Simulation summary

formula & symmetry & case & method & remark & result \\
\hline
Pt$_3$Zn$_3$TlSn & No. 38 & - & GGA-PBEsol & - & density of states within about 0.2 eV of the Fermi level 0.283 states/eV per atom \\
Ni3AgCu2Ge2 & Pmm2 & on the lattice of Ni3AgCu2Sn2 & MS2 & - & density of states within about 0.2 eV of the Fermi level 0.813 states/eV per atom \\
NaTiO$_3$ & No. 99 & - & r²SCAN & - & density of states within about 0.2 eV of the Fermi level 0.580 states/eV per atom \\
Zn & No. 69 & - & r²SCAN & - & density of states within about 0.2 eV of the Fermi level 0.224 states/eV per atom \\
GaCBr & No. 164 & constrained to the GaCI lattice & rev-vdW-DF2 & - & density of states within about 0.2 eV of the Fermi level 0.145 states/eV per atom \\
Ta3NbWMo3 & Cmm2 & - & r2SCAN+rVV10 & - & density of states within about 0.2 eV of the Fermi level 0.694 states/eV per atom \\
CdSnSb$_2$ & No. 156 & +3% axial strain along [0001] at fixed cross-section & vdW-DF-C09 & - & density of states within about 0.2 eV of the Fermi level 0.284 states/eV per atom; energy relative to the unstrained cell 6.263 meV/atom; uniaxial stress, positive in tension 1.827 GPa \\
CaCuP & No. 194 & - & r²SCAN & doubtful & density of states within about 0.2 eV of the Fermi level 0.046 states/eV per atom \\
CaTaO$_3$ & No. 221 & - & optB88-vdW & - & density of states within about 0.2 eV of the Fermi level 0.235 states/eV per atom; shear modulus (Hill average) 68.70 GPa; Young's modulus (Hill average) 184.5 GPa; elastic constant C11 411.6 GPa; elastic constant C12 87.46 GPa; elastic constant C44 35.32 GPa \\
ReMoSe$_4$ & No. 187 & - & optB88-vdW & - & density of states within about 0.2 eV of the Fermi level 0.669 states/eV per atom \\
WVSe4 & #187 & constrained to the WVS4 lattice & PBE+D3(BJ) & - & density of states within about 0.2 eV of the Fermi level 0.409 states/eV per atom; spin polarisation near the Fermi level -13.85 %; largest spin moment on one atom 0.454 μB \\
GeSi5C2 & Pmm2 & - & PBE+D3 & - & density of states within about 0.2 eV of the Fermi level 0.085 states/eV per atom \\
BaGe & No. 63 & -1% uniaxial strain parallel to [100] & GGA-PBE & - & density of states within about 0.2 eV of the Fermi level 0.345 states/eV per atom; mean Fermi velocity 3.664 10⁵ m/s; energy relative to the unstrained cell 0.607 meV/atom; uniaxial stress, positive in tension -0.508 GPa \\
ThCu$_2$Sn$_2$ & No. 129 & - & r2SCAN+SOC & - & density of states within about 0.2 eV of the Fermi level 0.252 states/eV per atom \\
Eu2HgCd & Fm-3m & - & GGA-PBE & doubtful & density of states within about 0.2 eV of the Fermi level 1.342 states/eV per atom; spin polarisation near the Fermi level 60.04 % \\
ZrAgZnC$_2$ & No. 119 & -0.8% (001) biaxial strain & GGA-PBEsol & - & density of states within about 0.2 eV of the Fermi level 0.419 states/eV per atom; energy relative to the unstrained cell 1.528 meV/atom; mean in-plane stress, positive in tension -1.687 GPa \\
delta-WN & - & - & PW91 & - & density of states within about 0.2 eV of the Fermi level 0.502 states/eV per atom; mean Fermi velocity 7.154 10⁵ m/s \\
1T-RhTe$_2$ & - & - & PW91 & - & density of states within about 0.2 eV of the Fermi level 0.532 states/eV per atom; mean Fermi velocity 6.488 10⁵ m/s \\
CoPdGe2 & P21 & - & GGA-PBE & - & density of states within about 0.2 eV of the Fermi level 0.508 states/eV per atom \\
Ge$_3$Si$_2$C$_3$ & No. 6 & +0.8% (100) biaxial strain & LDA & - & density of states within about 0.2 eV of the Fermi level 0.047 states/eV per atom \\
Pb3Ge & C2/m & - & GGA-PBEsol & - & density of states within about 0.2 eV of the Fermi level 0.537 states/eV per atom \\
InBN$_2$ & No. 156 & - & MS2 & - & density of states within about 0.2 eV of the Fermi level 0.551 states/eV per atom; mean Fermi velocity 3.148 10⁵ m/s \\
Au & Im-3m & - & optB88-vdW & doubtful & density of states within about 0.2 eV of the Fermi level 0.278 states/eV per atom \\
tistarite (Ti$_2$O$_3$) & - & +1.5% axial strain along [0001] at fixed cross-section & rVV10 & doubtful & density of states within about 0.2 eV of the Fermi level 0.485 states/eV per atom \\
WTiS3Se & P3m1 & at 6 GPa & GFN1-xTB (tight binding) & - & density of states within about 0.2 eV of the Fermi level 0.538 states/eV per atom \\
Ru$_3$Si & No. 225 & constrained to the Fe$_3$Si lattice & LDA (VWN) & - & density of states within about 0.2 eV of the Fermi level 1.292 states/eV per atom; mean Fermi velocity 2.637 10⁵ m/s \\
WMo4As4P & Cm & +2.4% biaxial strain in the (001) plane, other dimensions held & GGA-PBEsol & - & density of states within about 0.2 eV of the Fermi level 0.474 states/eV per atom; energy relative to the unstrained cell 27.39 meV/atom; mean in-plane stress, positive in tension 11.23 GPa \\
CoSe & No. 194 & - & revPBE & - & density of states within about 0.2 eV of the Fermi level 1.022 states/eV per atom; mean Fermi velocity 3.185 10⁵ m/s \\
Ag$_4$SbAs & No. 99 & +1.5% uniaxial strain parallel to [100] & GGA-PBEsol & - & density of states within about 0.2 eV of the Fermi level 0.422 states/eV per atom \\
AuCuAl4 & I422 & +2% uniaxial strain along [001] & GGA-PBE & - & density of states within about 0.2 eV of the Fermi level 0.354 states/eV per atom \\
NbHfSr2O6 & #87 & (100) biaxial strain, ε_∥ = -2.25%, ε_⊥ = 0 & GGA-PBEsol & - & density of states within about 0.2 eV of the Fermi level 0.227 states/eV per atom; energy relative to the unstrained cell 19.62 meV/atom; mean in-plane stress, positive in tension -10.83 GPa \\
NbP$_2$ & No. 139 & constrained to the NbAs$_2$ lattice & vdW-DF-cx & - & density of states within about 0.2 eV of the Fermi level 0.498 states/eV per atom; mean Fermi velocity 7.629 10⁵ m/s \\